a-GeS2, reaction Ge-S + H2 → Ge-H + H-S of one molecule with one Ge-S bond, single typical site: bond length 2.22 Å, Ge under attack with 4 S neighbors, departing S with 2 Ge neighbors and a bond angle of 106°
functional: transition-state theory on r2SCAN+rVV10
remark: not checked against measurements; a learned potential made the glass; no tunnelling or back reaction
log10 of the pre-exponential factor in s⁻¹ at 25 °C, including the zero-point contribution: 11.2
intrinsic rate constant at 400 °C with the molecule in place at the bond (log10 of the value in s⁻¹): -4.8
log10 of the rate in s⁻¹, normalized per bond, at the equilibrium gas loading for 1 bar and 400 °C: -8.1
log10 of the pre-exponential factor in s⁻¹ at 400 °C, including the zero-point contribution: 10.7
intrinsic rate constant at 900 °C with the molecule in place at the bond (log10 of the value in s⁻¹): 1.6
log10 of the rate in s⁻¹, normalized per bond, at the equilibrium gas loading for 1 bar and 900 °C: -1.6

a-La2Si2O7, reaction Si-O + H2 → Si-H + H-O of one molecule with one Si-O bond, one site chosen for a low-lying TS, bond length 1.63 Å, attacked Si neighbors: 4 O, leaving O neighbors: 1 Si + 2 La, angles to the bond: 99°, 124°
functional: transition-state theory on r2SCAN+rVV10
remark: not checked against measurements; a learned potential made the glass; other bonds change too; the highest of 2 saddles; includes the molecule's move from another atom, where it may react more easily; rough, as the saddle's unstable mode wasn't resolved; a higher saddle may lie on the way; no tunnelling or back reaction
log10 of the pre-exponential factor in s⁻¹ at 25 °C, including the zero-point contribution: 12.2
log10 of the pre-exponential factor in s⁻¹ at 400 °C, including the zero-point contribution: 12.2
log10 of the pre-exponential factor in s⁻¹ at 900 °C, including the zero-point contribution: 12.2

organosilicate glass (SiCOH) with 25% of the bridging O atoms replaced by CH2 (Si32C16O48H32 supercell), reaction Si-O + CH3OH → Si-OCH3 + H-O of one molecule with one Si-O bond, scission of a representative 1.62 Å bond, with 3 O and 1 C around the attacked silicon and 2 Si subtending 133° at the leaving oxygen
functional: transition-state theory on r2SCAN+rVV10
remark: not checked against measurements; the glass is a bond-switching model; the highest of 2 saddles; no tunnelling or back reaction
log10 of the pre-exponential factor in s⁻¹ at 25 °C, including the zero-point contribution: 11.9
intrinsic rate constant at 400 °C with the molecule in place at the bond (log10 of the value in s⁻¹): -7.9
log10 of the rate in s⁻¹, normalized per bond, at the equilibrium gas loading for 1 bar and 400 °C: -10.7
log10 of the pre-exponential factor in s⁻¹ at 400 °C, including the zero-point contribution: 11.4
intrinsic rate constant at 900 °C with the molecule in place at the bond (log10 of the value in s⁻¹): 0.2
log10 of the rate in s⁻¹, normalized per bond, at the equilibrium gas loading for 1 bar and 900 °C: -4.5

hydrogenated silicon-rich silicon nitride (SRN, a-SiN:H, H atomic fraction 13%) represented by Si52N56H16, reaction Si-H + NH3 → Si-NH2 + H2 of one molecule with one Si-H bond, at one Si–H bond of length 1.48 Å chosen for a low saddle-point energy, with nearest neighbours 1 H and 3 N for the attacked atom and 1 Si for the leaving atom
functional: transition-state theory on r2SCAN+rVV10
remark: not checked against measurements; the glass is a bond-switching model; other bonds change too; includes the molecule's move from another atom, where it may react more easily; rough, as the saddle's unstable mode wasn't resolved; a higher saddle may lie on the way; no tunnelling or back reaction
log10 of the pre-exponential factor in s⁻¹ at 25 °C, including the zero-point contribution: 14.6
intrinsic rate constant at 400 °C with the molecule in place at the bond (log10 of the value in s⁻¹): 3.1
log10 of the pre-exponential factor in s⁻¹ at 400 °C, including the zero-point contribution: 13.3
intrinsic rate constant at 900 °C with the molecule in place at the bond (log10 of the value in s⁻¹): 7.1
log10 of the pre-exponential factor in s⁻¹ at 900 °C, including the zero-point contribution: 12.9